DFT results

Q: What does PET-OMAD-S (machine-learned potential) give for manganese (R-3m, rhombohedral) (+2% biaxial strain in the (0001) plane, other dimensions held) (remark: without LO-TO splitting)?
A: The highest zone-center phonon frequency is 288 cm-1.

Task: estimate the DFT (PBEsol) result for LiCa2NSe (P4/mmm, tetragonal) (remark: without LO-TO splitting).
Answer: highest zone-center phonon frequency 571 cm-1

Q: What does PET-MAD-S 1.6 (machine-learned potential) give for Ti2Rh (I4/mmm, tetragonal) (remark: without LO-TO splitting)?
A: The highest zone-center phonon frequency is 333 cm-1.

Q: What does DFT (PBEsol) give for CaCu2GeS4 (I222, orthorhombic) (remark: without LO-TO splitting)?
A: The highest zone-center phonon frequency is 387 cm-1.

Task: estimate the MACE-MPA-0 (machine-learned potential) result for TaPtCuAl (F-43m) (remark: without LO-TO splitting).
Answer: highest zone-center phonon frequency 258 cm-1

Task: estimate the PET-OMat-S (machine-learned potential) result for SrGa2Si2 (P-3m1) (remark: without LO-TO splitting).
Answer: highest zone-center phonon frequency 275 cm-1

Q: What does HISS give for aluminum tetraoxycarbide (I-4, tetragonal) (remark: without LO-TO splitting)?
A: The highest zone-center phonon frequency is 867 cm-1.

Task: estimate the MACE-MPA-0 (machine-learned potential) result for HfCu (P4/nmm, tetragonal) (remark: without LO-TO splitting).
Answer: highest zone-center phonon frequency 155 cm-1